Calculated properties

monoclinic BiBr6CsPb (No. 7) | r²SCAN+rVV10 | volume per atom 35.4 Å^3/atom
ScOs3B4 (P63/m) | DFT (r2SCAN) | maximum on-site magnetic moment 0.27 μB | saturation magnetization 0.00 T | magnitude of the spin polarization at the Fermi level 0.0 % | energy advantage of parallel spin alignment over the best alternative arrangement -8 meV per magnetic atom